chalcopyrite copper gallium diselenide (space group I-42d, #122), (110) slab, 7.9 Å thick by hybrid DFT (HSE06) => calculated band gap E_g 2.19 eV [experimental value: bulk CuGaSe2 (chalcopyrite, I-42d): band gap = 1.67 eV (direct)]